First-principles data

[PW91] β-trisilicon tetranitride(0001) slab, 7.3 Å slab (remark: doubtful: it includes the strain energy of another functional's geometry): E_surf = 2.69 J/m²; vs experiment: Si3N4 (phase not stated): mean surface energy 1.8 J/m² (powder, clean, not oxidised)
[AM05] ScCu2AlO4 in P-3m1, (11-20) surface, 4.5 Å film (remark: doubtful: it includes the strain energy of another functional's geometry): E_surf = 1.32 J/m²
[SevenNet-0 (machine-learned potential)] Ru2Co3Si5 in P4/mmm, (110) surface, 6.1 Å film: E_surf = 0.78 J/m²
[r²SCAN] In2Ga3As5(11-20) slab in No. 160, 8.3 Å slab (remark: doubtful: it includes the strain energy of another functional's geometry): E_surf = 0.58 J/m²
[PBE] palladium(110) slab, 4.2 Å slab: E_surf = 1.61 J/m²; vs experiment: Pd (fcc, Fm-3m): mean surface energy 2.1 J/m²
[LDA] LiIrGa2 in Fm-3m, (110) surface, 8.5 Å film (remark: doubtful: it includes the strain energy of another functional's geometry): E_surf = 1.41 J/m²
[PBE] SnPb2Ge3(100) slab in No. 119, 6.7 Å slab: E_surf = 0.50 J/m²
[PBEsol] chalcopyrite magnesium germanium diarsenide(110) slab, 4.2 Å slab: E_surf = 0.56 J/m²
[PBEsol] NiCo2Si6 in Immm, (100) surface, 5.7 Å film: E_surf = 1.91 J/m²
[r²SCAN] WC-type tungsten mononitride(11-20) slab, 7.1 Å slab: E_surf = 1.96 J/m²
[PET-OMAD-S (machine-learned potential)] copper disulphide(001) slab in No. 205, 5.7 Å slab: E_surf = 0.23 J/m²
[PET-OMAD-S (machine-learned potential)] SnHfGe2(11-20) slab in No. 160, 6.5 Å slab (remark: doubtful: the cells may differ in a second way, such as a distortion that only some of them made, so their differences needn't come from the stated change): E_surf = 0.36 J/m²
[PBE+D3(BJ)] chalcopyrite copper aluminum selenide(110) slab in No. 122, 5.9 Å slab (remark: doubtful: it includes the strain energy of another functional's geometry): E_surf = 0.58 J/m²
[PBEsol+D3(BJ)] lithium hydride(001) slab in No. 225, 16.1 Å slab (remark: doubtful: it includes the strain energy of another functional's geometry): E_surf = 0.77 J/m²
[rigid-ion Morse (force field)] Mg5ZnO6(010) slab in No. 65, 12.7 Å slab: E_surf = 1.10 J/m²
[PBEsol] ScZnAlO4(11-20) slab in No. 160, 8.1 Å slab: E_surf = 0.53 J/m²